## 4H-SnS2 (space group P6_3mc)
PBEsol+D3 results
reciprocal of the direction-averaged inverse hole effective mass: 0.672 m₀

## SiGe5N8 (space group Cc), S substituting for N (site 6 of 8), 1 in 16
DFT-PBEsol results
unit-cell parameter a: 8.262 Å
unit cell dimension b: 14.20 Å
lattice constant c: 5.968 Å
avg. dopant–NN distance (3 neighbors): 2.294 Å
relative change in volume per atom: 3.418 %

## AlInSc2O6 (space group Cm)
DFT-PBEsol results
mean atomic volume: 11 A^3/atom

## Ga3AlO6 (space group R3), Sn dopant on a Ga site (Sn_Ga) (site 1 of 3), substituted fraction x = 1/12
r²SCAN+rVV10 results
ΔE_sub: 3.5 eV

## In2NAs (space group R3m)
PET-OMAD-S (machine-learned potential) results
mean atomic volume: 21 A^3/atom

## (001)-oriented Li2MnCoAs2 surface (space group P-4m2), d_slab = 18.7 Å
DFT-PBEsol results
remark: doubtful
calculated bandgap: 0.0 eV

## monoclinic Ga2S3 (space group Cc), (010) surface, 12.8 Å film
DFT-PBEsol results
E_vac − E_CBM: 4.2 eV

## (10-10)-oriented HfN surface (space group P6_3/mmc), d_slab = 8.2 Å
DFT-PBE results
WF: 3.8 eV
experiment: HfN (Fm-3m): work function = 3.7 eV